formula & symmetry & system & functional & remark & net magnetic moment [μB/atom] \\
\hline
Fe$_5$Al$_2$(10$\bar{1}$1) slab & R$\bar{3}$m & thickness t = 10.2 Å & LDA & - & 1.48 \\
Cu2NiO3 & Pmmn & (010) surface, 18.7 Å film & r2SCAN & not the ground state & 0.47 \\
Ir5Co4 & I4/mmm & (110) surface, 11.0 Å film & optB88-vdW & not the ground state & 0.70 \\
MnCo5Ga2 & I4/mmm & (100) surface, 6.0 Å film & HSE06 & - & 1.62 \\
PdNi5 & P-62m & (10-10) surface, 11.3 Å film & LDA & - & 0.61 \\
Mn$_2$FeB$_2$(101) slab & P4/mbm & thickness t = 6.4 Å & r2SCAN & - & 1.48 \\
CoFe(110) slab & Pm$\bar{3}$m & thickness t = 4.0 Å & LDA & - & 2.17 \\
NbFe$_2$In(110) slab & Fm$\bar{3}$m & thickness t = 8.6 Å & LDA & - & 0.47 \\
GdCuGe(11$\bar{2}$0) slab & P6$_3$/mmc & thickness t = 4.2 Å & r2SCAN & - & 2.34 \\
tolbachite (CuCl2) & C2/m & - & rev-vdW-DF2 & - & 0.31 \\
Fe$_3$PtNi$_4$ & Cmmm & - & HSE06 & - & 1.63 \\
Np$_2$Rh$_2$In(100) slab & P4/mbm & thickness t = 3.7 Å & r2SCAN & - & 1.63 \\